Q: What does r²SCAN give for the (110) facet of cubic intermetallic Ni7Pt (space group Fm-3m)?
A: The work function is 4.58 eV.

Q: What does r²SCAN+rVV10 give for the (0001) facet of rhombohedral calcium zirconium sulfide (CaZr4S8) (space group R-3m)?
A: The work function is 2.95 eV.

Task: estimate the r²SCAN result for the (301) surface of Ni8Si (space group I4/mmm).
Answer: work function 4.98 eV

Q: What does r²SCAN give for the (10-12) facet of trigonal Sc3Sb2S (space group P-3m1)?
A: The work function is 3.68 eV.